protonolysis reaction MoF₆(g) + CH₃SH(g) → Mo(CH₃S)F₅(g) + HF(g) / r²SCAN-D4//ωB97X-D3(BJ) (remark: the same calculation in ωB97M-V missed its lab check on transition metals' reaction enthalpies) / reaction enthalpy at 298 K 31.8 kJ/mol